First-principles data

Compound & Space group & Case & Functional & Remark & Result \\
\hline
ordered V₂In₀.₅Al₀.₅C & No. 187 & neutral Al antisite on the vanadium site (site 2 of 2), periodic cell with 32 atoms & HSE06 hybrid DFT & - & density of states within about 0.4 eV of the Fermi level 0.412 states/eV per atom \\
ordered Zr₀.₂₅Ti₀.₇₅MoGe & No. 6 & - & DFT-LDA & - & density of states within about 0.4 eV of the Fermi level 0.554 states/eV per atom \\
Fe₄YbGe₂ & No. 136 & - & r2SCAN meta-GGA & 4f moments left out & density of states within about 0.4 eV of the Fermi level 0.708 states/eV per atom; spin polarisation near the Fermi level -22.93 %; largest spin moment on one atom 2.315 μB \\
InTi₄MgC₂ & No. 187 & substitutional Pb impurity at the Mg site, substitution level 1/4 & r2SCAN meta-GGA & - & density of states within about 0.4 eV of the Fermi level 0.489 states/eV per atom \\
SnZr₆Mg & No. 187 & - & r2SCAN meta-GGA & - & density of states within about 0.4 eV of the Fermi level 0.851 states/eV per atom \\
Ta2WB6 & R-3m & - & HSE06 hybrid DFT & - & density of states within about 0.4 eV of the Fermi level 0.285 states/eV per atom \\
AuPdSc₂ & No. 123 & neutral Sc antisite on the Au site, periodic cell with 32 atoms & r2SCAN meta-GGA & - & density of states within about 0.4 eV of the Fermi level 0.747 states/eV per atom \\
CuZrSiP & No. 129 & neutral P antisite on the Si site, periodic cell with 32 atoms & DFT-LDA & doubtful & density of states within about 0.4 eV of the Fermi level 0.220 states/eV per atom \\
SnGaAu₄Sb₂ & No. 139 & neutral Sb vacancy defect, periodic cell with 32 atoms & HSE06 hybrid DFT & - & density of states within about 0.4 eV of the Fermi level 0.380 states/eV per atom \\
Pt₇CaSr₂Si₂ & No. 12 & substitutional Ba impurity at the Sr site, substitution level 1/6 & DFT-LDA & - & density of states within about 0.4 eV of the Fermi level 0.353 states/eV per atom \\
AlCuNiZr & No. 164 & - & r²SCAN+rVV10+SOC & - & density of states within about 0.4 eV of the Fermi level 0.486 states/eV per atom \\
RhVNb₂ & No. 131 & substitutional W impurity at the vanadium site, substitution level 1/8 & r2SCAN meta-GGA & - & density of states within about 0.4 eV of the Fermi level 0.959 states/eV per atom \\
NiAuSn6 & C2/m & Pb substituting for Sn (site 3 of 4), 1 in 24 & r2SCAN meta-GGA & doubtful & density of states within about 0.4 eV of the Fermi level 0.450 states/eV per atom \\
CoPtNi2 & P4/mmm & - & DFT-LDA & - & density of states within about 0.4 eV of the Fermi level 1.442 states/eV per atom; spin polarisation near the Fermi level -48.63 %; largest spin moment on one atom 1.624 μB \\
RhZrP & No. 62 & substitutional Fe impurity at the Rh site, substitution level 1/8 & DFT (PBEsol) & - & density of states within about 0.4 eV of the Fermi level 0.377 states/eV per atom \\
Ir₂NbTiCa & No. 119 & - & r2SCAN meta-GGA & - & density of states within about 0.4 eV of the Fermi level 0.606 states/eV per atom \\
beta-zirconium monosilicide & No. 63 & substitutional In impurity at the Si site, substitution level 1/12 & DFT (PBEsol) & - & density of states within about 0.4 eV of the Fermi level 0.330 states/eV per atom \\
AgCu2I4 & P-42m & Zn substituting for Cu, 1 in 8 & GFN1-xTB (tight binding) & - & density of states within about 0.4 eV of the Fermi level 1.313 states/eV per atom \\
W₅NbTa₂ & No. 10 & substitutional Hf impurity at the Ta site (next to 2 Nb, 2 Ta and 4 W), Hf doping level: 25% & DFT (PBEsol) & - & density of states within about 0.4 eV of the Fermi level 0.648 states/eV per atom \\
GaZr₄C₂P & No. 187 & - & BEEF-vdW & - & density of states within about 0.4 eV of the Fermi level 0.428 states/eV per atom \\
Mo₃B₂ & No. 127 & substitutional Ge impurity at the Mo site (6-fold site), Ge doping level: 8.33% & HSE06 hybrid DFT & - & density of states within about 0.4 eV of the Fermi level 0.388 states/eV per atom \\
Mg5Zn2In & Fmmm & neutral O interstitial, 32-atom cell & HISS & - & density of states within about 0.4 eV of the Fermi level 0.308 states/eV per atom \\
Sn₄Si₄CGe₇ & No. 6 & - & r2SCAN meta-GGA & - & density of states within about 0.4 eV of the Fermi level 0.052 states/eV per atom \\
Pd₃V & No. 194 & substitutional Ag impurity at the Pd site, substitution level 1/18 & r²SCAN+D3(BJ)-ATM & - & density of states within about 0.4 eV of the Fermi level 0.751 states/eV per atom; spin polarisation near the Fermi level 55.02 %; net spin moment of the cell 8.861 μB; largest spin moment on one atom 1.566 μB \\
Ga₄Pd₄La₃ & No. 71 & - & optB88-vdW & - & density of states within about 0.4 eV of the Fermi level 0.728 states/eV per atom \\
Ge₇C & No. 25 & - & BEEF-vdW & - & density of states within about 0.4 eV of the Fermi level 0.075 states/eV per atom \\
SnInSc₄C₂ & No. 187 & substitutional Ta impurity at the Sc site (site 1 of 2), substitution level 1/16 & DFT (PBEsol) & - & density of states within about 0.4 eV of the Fermi level 0.488 states/eV per atom \\
filled skutterudite Pt₄ThGe₁₂ & - & neutral Ge vacancy defect, periodic cell with 34 atoms & DFT (PBEsol) & - & density of states within about 0.4 eV of the Fermi level 0.406 states/eV per atom \\
Ga₃In₃N₃PAs₂ & No. 1 & - & DFT (PBEsol) & - & density of states within about 0.4 eV of the Fermi level 0.187 states/eV per atom; energy of mixing from In6N3PAs2 and Ga6N3PAs2 in the P31m structure 51.52 meV/atom \\
cubic Laves phase Cr₂Ta & - & - & DFT (PBEsol) & - & density of states within about 0.4 eV of the Fermi level 1.050 states/eV per atom \\
GaCoZr & No. 189 & - & MN15-L & - & density of states within about 0.4 eV of the Fermi level 0.672 states/eV per atom \\
AuTi₄N₃ & No. 194 & - & r2SCAN meta-GGA & - & density of states within about 0.4 eV of the Fermi level 0.434 states/eV per atom \\